Calculated properties

HSE06 run on wurtzite AlN (P63mc), vacancy of Al next to a vacancy of N, charge -1, spin 1/2, about Cs symmetry, nucleus: Al with 4 N at 1.87 to 1.93 Å, 5.05 Å from the atom with the most spin, mean of 2 alike (remark: the isotropic part lacks core polarization) finished: ²⁷Al principal hyperfine constant Aii (smallest in magnitude) = 5.46 MHz, aluminum-27 A-tensor principal value ranked second by magnitude = 5.61 MHz, ²⁷Al principal hyperfine constant Aii (largest in magnitude) = 7.87 MHz